Simulation summary

LAK on r²SCAN geometries predicts that an H atom (neighbours In at 1.99 Å (which has 4 O), In at 2.00 Å (5 O); nearest O at 2.48 and 2.65 Å) at interstitial H (charge -1; as H on metal; nearest metals In at 2.0 Å, In at 2.0 Å, Zn at 2.4 Å, Zn at 2.9 Å and In at 3.1 Å) in reduced-density amorphous InGaZnO₄ (ρ = 5.53 g cm⁻³) (remark: such values missed their lab check, which had only other elements; a learned potential made the glass; usually not the lowest form at this charge) has a ²H QCC (C_Q) of 0.030 MHz and a quadrupolar asymmetry of 0.86.